{"compound": "Mn2VSi", "space_group": "F-43m", "method": "GGA-PBEsol", "remark": "doubtful", "volume [Å³/atom]": 11.4}
{"compound": "Mg2YSnN", "space_group": "#123", "method": "r2SCAN+SOC", "density of states within about 0.4 eV of the Fermi level [states/eV per atom]": 0.064}
{"compound": "CaAuBiSe3", "space_group": "P21/m", "system": "(100) surface, 15.1 Å film", "method": "SCAN+rVV10", "calculated band gap [eV]": 0.52}
{"compound": "Cd5HgS3Se3", "space_group": "P3m1", "system": "Mn substituting for Cd (site 1 of 5), 1 in 15", "method": "N12", "remark": "doubtful: it includes the strain energy of another functional's geometry", "substitution energy [eV]": 0.83}